crystal & symmetry & system & functional & remark & result \\
\hline
1T-HfSe2 & - & 2D form, 4-layer & r2SCAN & - & ionization potential 5.8 eV \\
In4BrCl3 & - & 2D form & BLYP & doubtful & ionization potential 5.0 eV \\
vulcanite CuTe & Pmmn & 2D form, 4-layer & r2SCAN+D3(BJ) & - & mean distance to the nearest neighbour 2.583 Å; height between the outermost atoms 24.91 Å; mean spacing of the layers 7.029 Å \\
GaAl3As3Bi & R3m & Ga-site Sn, 1/4 substitution & PET-OMAD-S (machine-learned potential) & - & substitution energy 0.8 eV \\
Sc2MgZnAl2O8 & Imm2 & - & B3LYP & - & calculated band gap 6.1 eV \\
MoSi2 & - & slab cut parallel to the (001) plane, ~8 Å thick, outermost Si replaced by As & optB86b-vdW & - & work function 4.8 eV \\
Al2ScN3 & P-3m1 & N-site S (next to 1 Al and 4 Sc), 1/18 substitution & BLYP & doubtful: the moment doesn't fit the electron count, so bands are partly filled on this k-mesh & net spin moment of the cell 0.747 μB; largest spin moment on one atom 0.114 μB \\
(100) InGa2AsSb2 surface & I-4m2 & 8.3 Å thick film & PBEsol & - & density of states within about 0.2 eV of the Fermi level 0.455 states/eV per atom \\